{"formula": "B2 BeCo", "xc": "GGA-PBE", "N(E) within ~0.2 eV of EF [states/eV per atom]": 0.942, "average vF [10⁵ m/s]": 3.484, "spin polarization near the Fermi level [%]": -54.35, "largest local spin magnetic moment μ_spin [Bohr magnetons]": 0.408, "direction-averaged Drude plasma frequency [eV]": 6.969, "ρ0λ averaged over transport directions [10⁻¹⁶ Ω m²]": 4.827}
{"formula": "Ni3Fe", "sg": "R-3m, #166", "measured": "Ni3Fe (Cu3Au type, Pm-3m): ordered moment = 2.97 μB (for Fe, ordered, neutron diffraction)", "xc": "DFT-LDA", "N(E) within ~0.2 eV of EF [states/eV per atom]": 1.329, "average vF [10⁵ m/s]": 2.492, "spin polarization near the Fermi level [%]": -62.88, "largest local spin magnetic moment μ_spin [Bohr magnetons]": 2.408}
{"formula": "ordered Ta1.5Nb1.5Si2", "sg": "Amm2, #38", "case": "+1.6% biaxial strain in the (001) plane, other dimensions held", "xc": "GGA-PBEsol", "N(E) within ~0.2 eV of EF [states/eV per atom]": 0.649}
{"formula": "MoN", "sg": "P63/mmc, #194", "case": "+5.4% shear strain between [1-100] and [0001]", "xc": "GGA-PBE", "N(E) within ~0.2 eV of EF [states/eV per atom]": 0.416, "strain energy per atom [meV/atom]": 19.89, "shearing stress (τ) [GPa]": 11.46}
{"formula": "Mo3Ge2Si4", "sg": "Fmm2, #42", "xc": "WC", "N(E) within ~0.2 eV of EF [states/eV per atom]": 0.102}
{"formula": "Fe2CoPd5", "sg": "P4/mmm", "xc": "r2SCAN+rVV10", "remark": "doubtful: the average over energy may be far from the value at the Fermi level itself, and can even change the other way", "N(E) within ~0.2 eV of EF [states/eV per atom]": 0.459, "spin polarization near the Fermi level [%]": -48.46}
{"formula": "SbGaSeTe2", "sg": "R3m, #160", "xc": "PBE+D3(BJ)", "N(E) within ~0.2 eV of EF [states/eV per atom]": 0.182}
{"formula": "TaNbCo3Cu3", "sg": "P-6m2, #187", "case": "+1.2% biaxial strain in the (11-20) plane", "xc": "GGA-PBEsol", "N(E) within ~0.2 eV of EF [states/eV per atom]": 0.811, "strain energy per atom [meV/atom]": 3.855, "average in-plane stress (σxx + σyy)/2 (tensile > 0) [GPa]": 4.209}
{"formula": "ordered Ba0.5Sr0.5Si2", "sg": "P2/m, #10", "case": "+1.5% biaxial strain in the (010) plane", "xc": "GGA-PBE", "N(E) within ~0.2 eV of EF [states/eV per atom]": 0.258}
{"formula": "Sc4Fe2InAl", "sg": "Pmmm, #47", "case": "-2.4% biaxial strain in the (010) plane", "xc": "GGA-PBE", "N(E) within ~0.2 eV of EF [states/eV per atom]": 0.380, "strain energy per atom [meV/atom]": 12.25, "average in-plane stress (σxx + σyy)/2 (tensile > 0) [GPa]": -4.540}
{"formula": "RuNiGe4", "sg": "R-3m, #166", "case": "-1% biaxial strain in the (10-10) plane", "xc": "r²SCAN", "N(E) within ~0.2 eV of EF [states/eV per atom]": 0.432, "strain energy per atom [meV/atom]": 1.469, "average in-plane stress (σxx + σyy)/2 (tensile > 0) [GPa]": -1.299}
{"formula": "ordered Zr0.5Ti0.5N", "sg": "P-6m2, #187", "case": "-1.5% biaxial strain in the (0001) plane", "xc": "GGA-PBEsol", "N(E) within ~0.2 eV of EF [states/eV per atom]": 0.292, "strain energy per atom [meV/atom]": 9.486, "average in-plane stress (σxx + σyy)/2 (tensile > 0) [GPa]": -9.338}
{"formula": "AlB2-type VB2", "sg": "P6/mmm, #191", "xc": "DFT-LDA", "N(E) within ~0.2 eV of EF [states/eV per atom]": 0.416, "average vF [10⁵ m/s]": 4.837}
{"formula": "InGeSbTe4", "sg": "I-4m2, #119", "case": "at 4 GPa", "xc": "r²SCAN", "N(E) within ~0.2 eV of EF [states/eV per atom]": 0.304}
{"formula": "CuInOS", "sg": "Pmm2", "case": "on the lattice of NaInOS", "xc": "WC", "N(E) within ~0.2 eV of EF [states/eV per atom]": 0.283, "average vF [10⁵ m/s]": 2.550}
{"formula": "LaRu3SiSb", "sg": "P-6m2, #187", "xc": "SCAN", "N(E) within ~0.2 eV of EF [states/eV per atom]": 0.767}
{"formula": "NbP", "sg": "P63/mmc, #194", "xc": "rev-vdW-DF2", "N(E) within ~0.2 eV of EF [states/eV per atom]": 0.513, "average vF [10⁵ m/s]": 4.339, "polycrystalline shear modulus in the Voigt-Reuss-Hill approximation [GPa]": 37.41, "modulus of elasticity (Hill average) [GPa]": 102.9, "relative energy vs. the I41md polymorph [meV/atom]": 483.1, "Poisson's ratio from the Hill-averaged bulk and shear moduli": 0.376}
{"formula": "HfNbTa2Mo4", "sg": "P4/mmm, #123", "xc": "r²SCAN", "N(E) within ~0.2 eV of EF [states/eV per atom]": 0.946}
{"formula": "TaSiC2", "sg": "R3m", "xc": "GGA-PBEsol", "N(E) within ~0.2 eV of EF [states/eV per atom]": 0.385, "average vF [10⁵ m/s]": 3.735}
{"formula": "simple cubic Bi", "sg": "Pm-3m", "xc": "DFT-LDA", "N(E) within ~0.2 eV of EF [states/eV per atom]": 0.545, "average vF [10⁵ m/s]": 17.04}
{"formula": "LaAl6", "sg": "Pm-3m, #221", "xc": "rSCAN", "remark": "doubtful: the average over energy may be far from the value at the Fermi level itself, and can even change the other way", "N(E) within ~0.2 eV of EF [states/eV per atom]": 1.851}
{"formula": "NbSi4CGe4", "sg": "R3m, #160", "xc": "DFT-LDA", "N(E) within ~0.2 eV of EF [states/eV per atom]": 0.407}
{"formula": "AlBNAs", "sg": "Cm", "xc": "r²SCAN", "N(E) within ~0.2 eV of EF [states/eV per atom]": 0.119}
{"formula": "CsCl-type MgTl", "case": "+0.75% biaxial strain in the (001) plane", "xc": "AM05+SOC", "N(E) within ~0.2 eV of EF [states/eV per atom]": 0.378, "average vF [10⁵ m/s]": 12.14}